First-principles data

* orthorhombic perovskite scandium orthoaluminate, (001) surface, 5.0 Å film: PBE computed smallest valence-to-conduction band gap at the same k-point 3.174 eV
* In2GaAlAs4 (Pmm2): LDA mass per unit volume 5.249 g cm⁻³, mean nearest-neighbor separation 2.490 angstrom, cell length a 4.121 angstrom, b-axis length 8.243 angstrom, c lattice constant 5.830 angstrom, As–neighbour distance averaged over the 4 closest atoms 2.526 angstrom
* Si₆Sn₅Ge (#157): PBE0 (remark: doubtful: it includes the strain energy of another functional's geometry) enthalpy of mixing ΔH_mix from the P6̄m2 end members SiGe and SiSn 10.78 meV atom⁻¹
* Al3GaP4 (P-43m), neutral P-on-Ga antisite, 32-atom cell, from the pure elements: PBE defect formation energy 2.53 eV
* TiGe₂O₆ (#21): PBE (remark: doubtful) conduction-band effective mass 1.26 m0
* NiAs-type vanadium monophosphide, (101̄0) surface, 10.7 Å film: SevenNet-0 (machine-learned potential) surface energy 1.24 J/m2
* In₂NP, (100) film, about 8 Å thick (on the ordered crystal's own axes): HSEsol computed smallest valence-to-conduction band gap at the same k-point 1.629 eV
* CdGePAs (R3m): PBEsol cell length a 4.070 angstrom, c lattice constant 20.18 angstrom, mass per unit volume 5.005 g cm⁻³, mean nearest-neighbor separation 2.448 angstrom, smallest interatomic separation 2.376 angstrom